{"formula": "SrAu5Hg", "sg": "I-4m2, #119", "xc": "r²SCAN", "formation energy per atom [eV/atom]": -0.4}
{"formula": "La3InN", "sg": "Cmcm, #63", "xc": "r²SCAN", "net magnetic moment μ [μ_B/atom]": 0.0}
{"formula": "ordered Hf0.25Ti0.75N", "sg": "R-3m, #166", "case": "(01-18) slab", "xc": "r²SCAN", "surface energy per unit area [J m-2]": 1.5}
{"formula": "TaMo3Ga2C2", "sg": "P3m1, #156", "xc": "r²SCAN", "net magnetic moment μ [μ_B/atom]": 0.0}
{"formula": "SiTe3", "sg": "Pnma, #62", "xc": "r²SCAN", "density [g/cm³]": 4.80, "formation energy with respect to competing phases [meV atom⁻¹]": 75, "energy of cohesion [eV/atom]": 2.88}
{"formula": "NiPt3", "sg": "R-3m, #166", "case": "neutral V_Ni", "xc": "r²SCAN", "vacancy-induced change in total magnetic moment [Bohr magnetons]": -2.45}
{"formula": "Ba7CdAl16O32", "sg": "P1, #1", "case": "spin-paired calculation", "xc": "r²SCAN0", "volume per atom [Å³/atom]": 15}
{"formula": "Bi2Ge2Se5", "sg": "P-3m1, #164", "case": "orbitals: Bi Ge Se", "xc": "r²SCAN+rVV10", "theoretical ΔE (lowest direct gap − fundamental gap, free-standing 1L) [eV]": 0.07, "ionisation energy of a free-standing layer [eV]": 5.62, "vacuum level offset ΔE_vac between the two sides of an isolated layer [eV]": 0.00, "theoretical ΔEg (free-standing 1L − bulk) [eV]": 0.25, "net magnetic moment per unit area of a freestanding monolayer [μB per nm²]": 0}
{"formula": "Cu2SiSe2S", "sg": "Imm2, #44", "xc": "r²SCAN+rVV10", "formation energy per atom [eV/atom]": -0.4}
{"formula": "ReGaGe", "sg": "P4/nmm, #129", "case": "(110) slab", "xc": "r²SCAN", "surface energy per unit area [J m-2]": 1.9}
{"formula": "Na2GeS3", "sg": "P21/c", "case": "(100) surface", "xc": "r²SCAN+rVV10", "ionisation energy [eV]": 5.0}
{"formula": "Cu2GaAlTe4", "sg": "I-4", "xc": "r²SCAN", "formation energy per atom [eV/atom]": -0.4}
{"formula": "Sc3AsTe3", "sg": "I4_132, #214", "case": "(310) slab", "xc": "r²SCAN+rVV10", "surface energy per unit area [J m-2]": 0.7}
{"formula": "BiCoO(AsO4)", "sg": "P-1, #2", "xc": "a learned potential, on slabs that it relaxed and DFT didn't", "⟨γ⟩_Wulff (MLIP-relaxed slabs, not DFT-relaxed) [J m-2]": 0.75, "relative area of the predominant {hkl} family on the equilibrium crystal shape (ECS), from MLIP-optimized slabs without DFT reoptimization [%]": 23, "equilibrium morphology flatness from MLFF-optimised slabs without DFT re-optimisation": 1.367, "elongation of the equilibrium crystal shape from slabs relaxed with a machine-learned potential rather than DFT": 1.02, "sphericity of the equilibrium crystal shape from slabs relaxed with a machine-learning potential rather than DFT": 0.91}
{"formula": "wurtzite CdS", "sg": "P63mc", "xc": "r²SCAN", "net magnetic moment μ [μ_B/atom]": 0.0}
{"formula": "NaScP2O7", "sg": "P2_1/c, #14", "xc": "r²SCAN+rVV10", "theoretical electronic band gap [eV]": 5.7}
{"formula": "Ba2Fe2OS2F2", "sg": "I4/mmm, #139", "xc": "r²SCAN", "K0 [GPa]": 75}
{"formula": "double perovskite LiLa2MoO6", "xc": "r²SCAN+U", "OH adsorption free energy [eV]": -0.88, "OER overpotential [V]": 1.88, "ΔG_O* − ΔG_OH* [eV]": 0.07, "distance of the descriptor ΔG(*O) − ΔG(*OH) from 1.6 eV [eV]": 1.53}
{"formula": "WB31N32", "sg": "C2, #5", "xc": "r²SCAN+rVV10", "remark": "the magnetic order is undecided", "largest atom-resolved magnetic moment [Bohr magnetons]": 0.30, "net magnetization [T]": 0.00, "E(lowest non-FM order) − E(FM) [meV per magnetic atom]": 0.0}
{"formula": "PdBi", "sg": "P6_3/mmc, #194", "case": "(11-22) slab", "xc": "RPBE", "hydrogen adsorption energy calculated with the RPBE functional [eV]": 0.18, "oxygen adsorption energy calculated with the RPBE functional [eV]": 1.49, "difference in energy of adsorption (H minus O) at the GGA-RPBE level [eV]": -1.31}
{"formula": "ordered CuGaTeSe0.0625S0.9375", "sg": "P1, #1", "xc": "r²SCANh", "volume per atom [Å³/atom]": 23}
{"formula": "Ba15SnTe8O40", "sg": "P1, #1", "xc": "r²SCANh", "theoretical SOC-corrected band gap [eV]": 3.68, "density [g/cm³]": 6.35, "formation energy with respect to competing phases [meV atom⁻¹]": 63}
{"formula": "ScInS3", "sg": "Cmc2_1, #36", "case": "start: r²SCAN", "xc": "GW (G0W0@r²SCAN)", "theoretical electronic band gap [eV]": 3.1}
{"formula": "CsTl2NbS4", "sg": "I-42m, #121", "xc": "HSE06 with spin-orbit coupling", "theoretical electronic band gap [eV]": 3.0}